- cuprostibite (Cu₂Sb), (001) surface, 6.1 Å thick film: DFT (PBE) ⟨dNN⟩ 2.625 Å, extent of the slab's atomic coordinates along the surface normal 4.004 Å, shortest nearest-neighbor distance 2.516 Å
- Cu2HgZn [Pmmm], (110) surface, 4.3 Å film: DFT (PBEsol) ⟨dNN⟩ 2.583 Å, extent of the slab's atomic coordinates along the surface normal 2.491 Å, shortest nearest-neighbor distance 2.517 Å
- alpha-ZrSi(010) surface, 5.7 Å thick film: DFT (PBE) ⟨dNN⟩ 2.553 Å, extent of the slab's atomic coordinates along the surface normal 3.957 Å, shortest nearest-neighbor distance 2.419 Å
- niobium tungsten molybdenum silicide (NbW₂MoSi₈) [Cmmm], (010) surface, 7.9 Å thick film: DFT (PBEsol) ⟨dNN⟩ 2.524 Å, extent of the slab's atomic coordinates along the surface normal 6.424 Å, shortest nearest-neighbor distance 2.494 Å